CeHf3O8 (space group Pm-3m) | DFT (r2SCAN) (remark: doubtful: the cell and its end members may not have kept one structure) | energy of mixing from CeO2 and HfO2 in the Fm-3m structure 52.14 meV/atom
GaIn2AlO6 (space group R3) | MACE-MPA-0 (machine-learned potential) | bulk modulus 180 GPa